LiRhO<sub>2</sub> (10-14) (R-3m)/GeTe (100) (Fm-3m) junction
functional: r2SCAN+rVV10 with HSE06 band edges
valence offset (film less substrate): -1.42 eV
conduction offset (film less substrate): 1.68 eV

Ta<sub>2</sub>Si (101) (I4/mcm)/HfO<sub>2</sub> (110) (Pca2<sub>1</sub>) stack
functional: r2SCAN+rVV10
remark: this method failed a lab check: work of separation
work of separation: 2.25 J/m²